First-principles data

Calculations on Mn3(AsO4)2 in P21/c with r²SCAN+U yield an incompressibility of 78 GPa.
With DFT-r2SCAN, we obtain for Cd2Si2AsP3 in #5 an incompressibility of 79 GPa.
With DFT-r2SCAN, we obtain for K2Pt in I4/mcm a formation enthalpy of -0.01 eV atom⁻¹.
Calculations on lanthanum monoxide in #63 with r²SCAN+rVV10 yield a formation enthalpy of -3.08 eV atom⁻¹.